{"compound": "LiIn2PS2", "space_group": "I-4m2, #119", "method": "PBEsol", "cell volume per atom [Å³/atom]": 23.3}